aluminum (110) (clean starting surface, added oxygen coverage 6.7 nm⁻²), recoil ejection of O from the surface, kick along the outward normal to the O atom, which has 2 O-Al bonds to the surface and is outermost, 0.90 nm² cell at 0 K | r²SCAN molecular dynamics (remark: this method missed its lab check on differences between elements' cohesive energies) | Eth for recoil ejection: 10.3 eV | recoil threshold energy normalised by the frozen-atom removal energy: 1.19
ordered Hf0.5Zr0.5O2 [Pc], defect pair of a vacancy on the O sublattice and substitutional W on the Hf site, polar orthorhombic phase, Hf and Zr in alternate (001) planes, charge -1, spin 1/2, on the O site with 1 Hf and 2 Zr at a mean 2.11 Å, about C1 symmetry, nucleus: Zr with 6 O at 2.15 to 2.40 Å and 1 W at 2.81 Å, 2.81 Å from the atom with the most spin | PBEsol on HSE06 geometries (remark: this charge is never the stable one; the ground state is unsure) | ∫(ρ↑ − ρ↓) dV over the atom's Voronoi cell: 0.013 electrons
the aqueous cleavage of the Ti-N bond of Ti(OH)3-NHTi(OH)3 (a cluster model of the oxidised surface of a nitride of Ti) by HF2⁻, 3 further explicit waters, etchant at 1 mol/L, a path on which the metal first binds the new group | PBE0-D3(BJ)/SMD//B3LYP-D4 (remark: this method missed its lab check; the metal has fewer neighbors than in many solids, so may react far more easily than its film; the metal may hold too few waters; ωB97M-V's barriers on metals are below measured ones; forms with a further bridge, which can be much lower, were left out) | maximum Gibbs energy rise from the reactants or any minimum to a later transition state at 25 °C: 12.3 kJ mol⁻¹ | log10 of the per-bond transition state theory rate in s⁻¹ at 25 °C in 1 M etchant: 10.6
β-silicon nitride [P63/m], defect pair of substitutional Ti on the Si site and substitutional Mg on the Si site, net spin 0 μB at charge -2 and 1 μB at charge -3 | HSE06 + one-dimensional multiphonon theory (remark: the pair isn't bound at some charges; the repulsion is overstated; such values missed their lab check badly, and real capture can be far faster) | direct MPE electron capture cross section at 300 K (initial charge -2): 8.6e-20 cm² | direct MPE electron capture cross section at 150 K (initial charge -2): 2.8e-21 cm² | direct MPE electron capture cross section at 450 K (initial charge -2): 4.1e-19 cm² | electron capture coefficient Cn at 300 K by direct multiphonon capture, initial charge state -2: 1.2e-12 cm³/s | Ea of the electron capture cross section around 300 K, defect initially in charge state -2: 0.11 eV
dried a-SiO2 slab with a free OH coverage of 1.4 nm⁻² and strained Si exposed at the surface, C atom (in C5HF6O2; bonded to O and 2 C; one of 2 alike) of reacted hexafluoroacetylacetone (enol) (split into C5HF6O2 (on Si) and H (on O)), coverage 0.69 per nm² | r²SCAN ΔSCF on r²SCAN+rVV10 geometries (remark: not checked against measurements; one small patch, and a learned potential made the glass; the surface is metastable, as it has a lower form; other products may be lower) | core-level C 1s binding-energy shift (relative to C bonded to O and 2 C in gaseous Hhfac, a mean over 2 such atoms): -0.61 eV | initial-state part of the C 1s shift (relative to C bonded to O and 2 C in gaseous Hhfac, a mean over 2 such atoms): -0.11 eV | final-state (screening) part of the C 1s shift (relative to C bonded to O and 2 C in gaseous Hhfac, a mean over 2 such atoms): -0.50 eV
one Nb atom on substrate-free monolayer 1H-WSe2 with an isolated O_Se point defect in the top Se sublayer, at its deepest site | r²SCAN+rVV10 (remark: at its deepest site the atom has taken the place of one W, which it pushed off; a lower state that displaces an atom of the sheet isn't counted) | minimum Nb–W distance: 2.54 Å
Ge-O bond breaking in the cluster Ge(GeH3)3-OGeH3, modelling the native oxide of germanium, by HF2⁻ in aqueous solution, 3 further explicit waters, etchant at 1 mol/L, associative path | LC-ωPBE-D3(BJ)/SMD//B3LYP-D4 (remark: this method missed its lab check) | Gibbs free energy of association of the separated reactants into the reactant complex at 25 °C: 24.6 kJ mol⁻¹ | ΔGIM relative to the sum of the isolated reactants (adduct intermediate, T = 25 °C): 38.8 kJ mol⁻¹ | Gibbs energy of the second transition state relative to the separated reactants (Ge-F forms, Ge-O breaks and H transfer, 25 °C): 64.1 kJ/mol | product-complex free energy at 25 °C, referenced to the free reactants: 22.5 kJ mol⁻¹
reaction Si2H6* → 2 SiH3* on Si-terminated PtSi(011) (axes b < a < c) precovered with 15.8 Si per nm², 1.58 nm² cell | harmonic transition-state theory on RPBE//rev-vdW-DF2 (remark: the search may have missed a lower arrangement of the layer; the reactant is unbound in this method, so this means little) | log10 of the forward rate coefficient in s⁻¹ at 200 °C: 0.2 | log10 of the forward rate coefficient in s⁻¹ at 300 °C: 2.3 | log10 of the forward rate coefficient in s⁻¹ at 400 °C: 3.7